Formula, System, Method, Remark, EIS relative to neutral site + NH₃(g) [eV], Energy of the transition state with respect to the neutral site plus free NH₃ [eV], Relative energy of the final state (zero: separated neutral site and NH₃ gas molecule) [eV]
a regular C-C bond near the interface of SiO2 on the polar faces of 4H-SiC (model 4), "1.1 Å into the 4H-SiC from interface 1, the Si face, (0001), of 4H-SiC against SiO2, total charge 0, reaction: C-C + NH3 → C-NH2 + H-C", RPBE, one path at one site in one model; not checked against measurements, 1.42, 4.57, 2.89
an O vacancy near the interface of HfO2/SiO2 on Si(001), "0.3 Å into the Si from interface 1, the upper (001) face of Si against SiO2, total charge 0, reaction: Si-Si + NH3 → Si-NH2 + H-Si", HSE06, one path at one site in one model; not checked against measurements, -1.68, 2.19, 0.85